| compound | space group | system | functional | remark | result |
|---|---|---|---|---|---|
| Al$_{6}$CoNiPt$_{2}$ | P3m1 | - | MACE-MPA-0 (machine-learned potential) | - | lowest Γ-point phonon frequency excluding acoustic modes (imaginary reported as negative) 84.50 cm^-1 |
| C$_{3}$H$_{5}$AuIN | P2$_{1}$/m | - | rVV10 | - | theoretical direct gap E$_{g}$,dir 2.933 eV |
| ZrNi2In3 | P6/mmm | - | DFT-LDA | doubtful: it includes the strain energy of another functional's geometry | formation enthalpy -0.1 eV/atom |
| Al$_{3}$CuRu | I4mm | - | PBEsol+DMFT | - | largest long-lived d-shell local moment in the paramagnetic state 0.080 Bohr magnetons; largest instantaneous d-shell magnetic moment 1.368 Bohr magnetons; mass enhancement factor 1.040 |
| Al$_{2}$In$_{4}$SbAs$_{5}$ | P3m1 | - | DFT (PBEsol) | - | cell volume per atom 27 A^3/atom |
| InVO4 | Cmcm | - | AM05 | - | theoretical energy gap 3.2 eV |
| cadmium hafnate | R-3 | constrained to the CaHfO$_{3}$ lattice | DFT (PBEsol) | - | nearest-neighbor distance averaged over all atoms 2.086 Å; mean bond length between the Cd site and its 6 nearest neighbours 2.366 Å |
| Ti4PtNiAl6 | Imm2 | -0.5% biaxial strain in the (001) plane | DFT (PBEsol) | - | DOS near E$_{F}$ (about ±0.4 eV) 0.702 states/eV per atom; total energy per atom referenced to zero strain 0.530 meV atom⁻¹; mean in-plane stress (negative in compression) -1.190 GPa |